Simulation summary

We ran learned potential, on a structure that it relaxed and DFT didn't on the (0001) surface plane of Ni3Sb3Te in P3m1 and found that its MLIP adsorption energy E_ads of C at the MLIP-relaxed geometry is 3.98 eV, its E_ads(CH3) from MLIP relaxation is 0.61 eV and its MLP-predicted Ead of C minus that of CH3 on the MLP-relaxed structure is 3.37 eV.